First-principles data

Calculations on O8TiZr3 (space group I-42m) with DFT (LDA) (remark: doubtful: it includes the strain energy of another functional's geometry) yield an energy of mixing from ZrO2 and TiO2 in the P42/nmc structure of -18.86 meV/atom. Calculations on zirconium titanate (space group I4_1/a) with DFT (LDA) (remark: doubtful: it includes the strain energy of another functional's geometry) yield an energy of mixing from ZrO2 and TiO2 in the P42/nmc structure of -48.94 meV/atom.